1. wurtzite AlN with Zn on 16.7% of the cation sites and Ti on 16.7% of the cation sites, (0001) film at -1% biaxial strain, one quasi-random Al32Zn8Ti8N48 cell: r2SCAN+rVV10 mean BEC of Al perpendicular to c 2.67 e, average Born effective charge of Al along the c axis 2.79 e, mean BEC of Zn perpendicular to c 1.81 e, average Born effective charge of Zn along the c axis 1.99 e, mean BEC of Ti perpendicular to c 3.53 e, average Born effective charge of Ti along the c axis 3.80 e